Computed values

Task: estimate the r2SCAN on HSE06 geometries result for the gallium-copper pair (Ga_Al–Cu_i) in alpha-aluminium oxide [R-3c, No. 167] (charge +3, spin 1, about C1 symmetry, nucleus: Cu with 6 O at 1.90 to 1.92 Å and 1 Al at 2.28 Å, part of the defect and with the most spin) (remark: not checked against measurements).
Answer: ⁶³Cu NQCC (eQV_zz/h) 3.81 MHz